First-principles data

Crystal & Symmetry & System & Functional & Remark & Result & measured \\
\hline
RuGa$_2$ & Fddd, orthorhombic & under 6 GPa & hybrid DFT (HSE06) & - & calculated smallest direct gap 1.598 eV & - \\
SO2 & Pmc21 & - & r2SCAN+D3(BJ) & - & density 2.636 g/cm³; mean distance to the nearest neighbour 1.518 Å; lattice constant a 4.803 Å; lattice constant b 4.548 Å; mean distance from the S site to its 3 nearest neighbours 1.594 Å & SO2 (phase not stated): density 1.9 g/cm³ \\
MnSi2 & P4/mmm & - & DFT (LDA) & - & formation energy -0.42 eV per atom & - \\
Pt3GeSi2 & Cm & - & vdW-DF3-opt2 & doubtful: it includes the strain energy of another functional's geometry & formation energy -0.36 eV per atom & - \\
Y$_6$Ge$_3$Se$_2$S & C2/m, monoclinic & - & vdW-DF-cx & - & density of states within about 0.4 eV of the Fermi level 0.273 states/eV per atom & - \\
Pb$_7$Sn$_3$ & C2/m, monoclinic & (001)-plane biaxial strain: -1% & DFT (r2SCAN) & - & density of states within about 0.2 eV of the Fermi level 0.491 states/eV per atom; energy relative to the unstrained cell 1.118 meV/atom; mean in-plane stress, positive in tension -0.577 GPa & - \\
MoWGe$_4$ & Cmmm, orthorhombic & under 6 GPa & DFT (r2SCAN) & - & lowest optical phonon at the zone centre (negative if imaginary) 134.0 cm⁻¹ & - \\
Al2S3 & R-3 & - & DFT (r2SCAN) & - & lowest optical phonon at the zone centre (negative if imaginary) 171.8 cm⁻¹; lattice thermal conductivity along the c axis at 300 K 5.424 W/(m K) & - \\
CsRbGeBrCl$_3$ & Imm2, orthorhombic & - & PET-MAD-S 1.6 (machine-learned potential) & - & highest zone-centre vibration of the computed cell 200.9 cm⁻¹ & - \\
CsGeP & P3m1 & - & PBEsol on HSE06 bands + spin-orbit coupling & - & electron mobility at 300 K (mean over directions) 406.0 cm²/(V s); electron mobility at 300 K (in the basal plane) 474.6 cm²/(V s); electron mobility at 300 K (along c) 268.8 cm²/(V s); hole mobility at 300 K (mean over directions) 153.2 cm²/(V s); hole mobility at 300 K (in the basal plane) 104.4 cm²/(V s); hole mobility at 300 K (along c) 250.7 cm²/(V s) & - \\
cubic Ni$_4$N & - & (001)-plane biaxial strain: +1.2% & DFT (r2SCAN) & - & density 8.089 g/cm³; mean distance to the nearest neighbour 2.002 Å; shortest distance from Ni to its first shell of neighbours 1.830 Å; longest distance from Ni to its first shell of neighbours 2.641 Å; strain normal to the (001) plane -0.830 % & - \\
BaSrBi2O2Te3 & Cm & on the lattice of BaSrBi2O2Se3 & hybrid DFT (HSE06) & without LO-TO splitting & highest zone-center phonon 528 cm⁻¹ & - \\